| Compound | Symmetry | System | Functional | Remark | Result | measured |
|---|---|---|---|---|---|---|
| LaPt4CuGa2 | R-3m | (11-20) surface, 6.4 Å film | DFT (PBEsol) | - | surface energy 1.4 J/m2 | - |
| trigonal Mo3SnS6Se2 | P3m1 | Al_Sn, 1 in 4 | rVV10 | - | density of states within about 0.4 eV of the Fermi level 0.117 states/eV per atom | - |
| tetragonal Rb2NiF4 | I4/mmm | neutral V_Ni, 28-atom cell | r2SCAN meta-GGA | - | net spin moment of the cell 0.000 μB; largest spin moment on one atom 1.670 μB | - |
| Ti3Ru | Fm-3m | (110) surface, 6.6 Å film | BEEF-vdW | - | magnetic moment 0.2 μB/atom | - |
| PdPt2NiGe2 | P3m1 | (11-20) surface, 6.0 Å film | MACE-MPA-0 (machine-learned potential) | - | surface energy 1.3 J/m2 | - |
| tetragonal Hf4CN3 | P4/mmm | (110) slab, 11.3 Å film | MS0 | - | work function 2.3 eV | - |
| monoclinic Rb2VF2Cl4 | C2/m | - | DFT (PBEsol) | doubtful | electron effective mass 7.54 m_e | - |
| Mg4Zn3 | R-3 | Cu substituting for Mg (next to 8 Mg and 6 Zn), 1 in 16 | DFT-LDA | - | density of states within about 0.4 eV of the Fermi level 0.288 states/eV per atom | - |
| hexagonal Sc3RhAl3Si2 | P-62m | Zn_Al, 1 in 9 | r2SCAN+SOC | - | density of states within about 0.4 eV of the Fermi level 0.302 states/eV per atom | - |
| trigonal TiNbWN3 | P3m1 | neutral V_N (next to 3 Nb and 3 W), 24-atom cell | DFT (PBEsol) | - | density of states within about 0.4 eV of the Fermi level 0.487 states/eV per atom | - |
| monoclinic Sc2CoSi2 | C2/m | (010) slab, 5.9 Å film | DFT-LDA | - | work function 3.8 eV | - |
| β′-MoO3 | P21/c | Cd substituting for Mo (4-fold site), 1 in 8 | HSE06 hybrid DFT | doubtful | calculated widest gap near the Fermi level 0.773 eV | undoped MoO3 (Pnma): band gap 2.9 eV (crystalline) |
| MgLaCu | P-62m | (10-10) surface, 19.8 Å film | DFT-LDA | - | calculated band gap 0.0 eV | - |
| La6Pd9Au3Si2Sb10 | C222 | close pair | mBEEF | doubtful: it includes the strain energy of another functional's geometry | interaction energy of the pair (negative for attraction) -0.326 eV | - |
| tetragonal Mg5PdCu4 | P4/mmm | - | PET-OMat-S (machine-learned potential) | - | elastic constant C44 57.35 GPa; Poisson's ratio (Hill average) 0.302; longitudinal speed of sound in a polycrystal 4.735 km/s; transverse speed of sound in a polycrystal 2.521 km/s; elastic Debye temperature 335.1 K | - |
| Hf3Te2 | I4/mmm | - | r2SCAN+rVV10 | - | formation energy -0.7 eV/atom | - |
| trigonal HfNbPtS6 | P3m1 | neutral S_Hf, 36-atom cell | r2SCAN+D3(BJ) | - | density of states within about 0.4 eV of the Fermi level 0.222 states/eV per atom | - |
| tetragonal Ag12GaSn3 | P4/mmm | neutral Ag_Sn (site 1 of 2), 32-atom cell, from the pure elements | DFT (PBEsol) | doubtful | formation energy 0.2 eV | - |
| cubic RhCo2 | Fd-3m | neutral Rh_Co, 24-atom cell | HSE06 hybrid DFT | - | density of states within about 0.4 eV of the Fermi level 0.403 states/eV per atom; spin polarisation near the Fermi level -50.84 %; net spin moment of the cell 38.05 μB; largest spin moment on one atom 2.241 μB | - |
| rhombohedral Ti3Ni4 | R-3 | Hf_Ti, 1 in 12 | r2SCAN meta-GGA | - | substitution energy -0.1 eV | - |
| CsCrTe2 | C2/m | - | DFT (PBEsol) | - | bulk modulus 36 GPa | - |
| ZnCdHg4Se2Te4 | C2 | - | HSE06 hybrid DFT | - | hole mass (harmonic mean over directions) 1.483 m_e; energy of mixing from CdHg2SeTe2 and ZnHg2SeTe2 in the C2 structure 0.428 meV/atom | - |
| orthorhombic CsHg2InSe4 | I222 | - | DFT (PBEsol) | - | elastic Debye temperature 120.6 K | - |
| yttrium hypocarbide electride | - | (11-20) slab, 8.9 Å film | HSE06 hybrid DFT | - | density of states within about 0.2 eV of the Fermi level 0.697 states/eV per atom | - |
| Sr2Ca2SbBiO | I4mm | (100) surface, 4.8 Å film | HISS+SOC | - | ionization potential 3.1 eV | - |
| monoclinic Ga6P5Sb | Cm | - | HISS | - | calculated smallest direct gap 1.720 eV | - |
| EuH2 | Pnma | (010) surface, 7.3 Å film | r2SCAN meta-GGA | - | largest spin moment on one atom 6.586 μB | - |
| monoclinic LaY5Bi6 | C2/m | (010) slab, 6.7 Å film | optB88-vdW | - | density of states within about 0.2 eV of the Fermi level 0.617 states/eV per atom | - |
| Rb2Ag4S3 | C2/m | Pb substituting for Ag (8-fold site), 6.25% Pb | r2SCAN meta-GGA | - | calculated widest gap near the Fermi level 0.600 eV; calculated gap between filled and empty levels 0.000 eV | - |
| orthorhombic FeCo2Al8 | Immm | (001) slab, 15.9 Å film | DFT (PBEsol) | not the ground state | magnetic moment 0.0 μB/atom | - |
| InAlSe3 | - | As_Se (next to 3 Al) in a sheet, 8.33% As | v2-sregTM | doubtful | work function 6.4 eV | - |
| rhombohedral YInSe3 | R3m | As_Se (next to 1 In), 1 in 21 | HSE06+D3(BJ) | doubtful: it includes the strain energy of another functional's geometry | substitution energy 2.9 eV | - |